DFT results

the cesium sulfide Cs2S3 (Cmc21, no. 36) was studied in r2SCAN, where its self-trapped electron level depth equals 1.74 eV, its energy gain on self-trapping of an excess electron equals 0.50 eV and its energy gain from electron self-localization on a metal or metalloid atom equals 0.00 eV.
Within r2SCAN, the bismuth niobium oxide BiNbO4 (Pnna, no. 52) is found to have a self-trapped electron level depth of 0.90 eV and an energy gain on self-trapping of an excess electron of 0.25 eV.
Within r2SCAN, TiC2O6 (P21/c, no. 14) is found to have a self-trapped electron level depth of 0.84 eV, an energy gain on self-trapping of an excess electron of 0.20 eV and an energy gain from electron self-localization on a metal or metalloid atom of 0.20 eV.
Within r²SCAN+rVV10, the yttrium bismuth oxide YBi3O6 (R-3, no. 148) is found to have a self-trapped electron level depth of 1.97 eV, an energy gain on self-trapping of an excess electron of 0.59 eV and an energy gain from electron self-localization on a metal or metalloid atom of 0.59 eV.
thorutite (Ti2ThO6) was studied in r2SCAN, where its self-trapped electron level depth equals 1.06 eV, its energy gain on self-trapping of an excess electron equals 0.36 eV and its depth of the small electron polaron state localised on titanium equals 1.06 eV.
the calcium vanadium oxide Ca2V2O7 (P-1, no. 2) was studied in r2SCAN, where its self-trapped electron level depth equals 1.80 eV and its energy gain on self-trapping of an excess electron equals 0.86 eV.
Within r2SCAN, α-V2Zn3O8 is found to have a self-trapped electron level depth of 1.32 eV, an energy gain on self-trapping of an excess electron of 0.53 eV and an energy gain from electron self-localization on a metal or metalloid atom of 0.53 eV.
wakefieldite (VYO4) was studied in r2SCAN, where its self-trapped electron level depth equals 1.28 eV and its energy gain on self-trapping of an excess electron equals 0.39 eV.
Within r2SCAN, the barium niobium oxide Ba4Nb2O9 (P63/m, no. 176) is found to have a self-trapped electron level depth of 1.81 eV, an energy gain on self-trapping of an excess electron of 0.71 eV and an energy gain from electron self-localization on a metal or metalloid atom of 0.71 eV.
Y3GaO6 (Cmc21) was studied in r²SCAN+rVV10, where its self-trapped electron level depth equals 2.16 eV, its energy gain on self-trapping of an excess electron equals 0.44 eV and its energy gain from electron self-localization on a metal or metalloid atom equals 0.44 eV.
Within r2SCAN, Na2ThCl6 (P42/mnm) is found to have a self-trapped electron level depth of 1.89 eV, an energy gain on self-trapping of an excess electron of 0.92 eV and an energy gain from electron self-localization on a metal or metalloid atom of 0.92 eV.
ilmenite TiCdO3 (R-3, no. 148) was studied in r2SCAN, where its self-trapped electron level depth equals 0.81 eV, its energy gain on self-trapping of an excess electron equals 0.22 eV and its depth of the small electron polaron state localised on titanium equals 0.81 eV.
Within r2SCAN, the bismuth tungsten oxide Bi14WO24 (P1, no. 1) is found to have a self-trapped electron level depth of 1.37 eV and an energy gain on self-trapping of an excess electron of 0.14 eV.
Within r2SCAN, monoclinic Lu2O3 is found to have a self-trapped electron level depth of 2.08 eV, an energy gain on self-trapping of an excess electron of 0.15 eV and a depth of the small electron polaron state localised on lutetium of 2.08 eV.
Within r2SCAN, HfTiO4 (P21212) is found to have a self-trapped electron level depth of 1.26 eV and an energy gain on self-trapping of an excess electron of 0.48 eV.
Within r2SCAN, BaTe2O6 (Cmcm) is found to have a self-trapped electron level depth of 1.75 eV, an energy gain on self-trapping of an excess electron of 0.53 eV and an energy gain from electron self-localization on a metal or metalloid atom of 0.53 eV.
the lithium strontium tantalum oxide LiSr3TaO6 (R-3c, no. 167) was studied in r2SCAN, where its self-trapped electron level depth equals 1.23 eV, its energy gain on self-trapping of an excess electron equals 0.33 eV and its energy gain from electron self-localization on a metal or metalloid atom equals 0.33 eV.
Within r2SCAN, the bismuth zirconium oxide Bi4Zr3O12 (Ccc2, no. 37) is found to have a self-trapped electron level depth of 1.76 eV, an energy gain on self-trapping of an excess electron of 0.17 eV and an energy gain from electron self-localization on a metal or metalloid atom of 0.17 eV.
Within r2SCAN, ZrGeO4 (I41/a, no. 88) is found to have a self-trapped electron level depth of 1.51 eV, an energy gain on self-trapping of an excess electron of 0.26 eV and an energy gain from electron self-localization on a metal or metalloid atom of 0.26 eV.
Within r2SCAN, Hf2Y2O7 pyrochlore is found to have a self-trapped electron level depth of 2.34 eV and an energy gain on self-trapping of an excess electron of 0.77 eV.
Within r2SCAN, Cs2WO4 (Pnma) is found to have a self-trapped electron level depth of 2.72 eV and an energy gain on self-trapping of an excess electron of 1.06 eV.
ferroelectric TaLiO3 (R3c, no. 161) was studied in r2SCAN, where its self-trapped electron level depth equals 0.90 eV, its energy gain on self-trapping of an excess electron equals 0.17 eV and its energy gain from electron self-localization on a metal or metalloid atom equals 0.17 eV.
Within r2SCAN, monoclinic HfO2 is found to have a self-trapped electron level depth of 0.77 eV and an energy gain on self-trapping of an excess electron of 0.08 eV.
Within r2SCAN, Ag2TeO3 (P21/c, no. 14) is found to have a self-trapped electron level depth of 1.14 eV, an energy gain on self-trapping of an excess electron of 0.23 eV and an energy gain from electron self-localization on a metal or metalloid atom of 0.23 eV.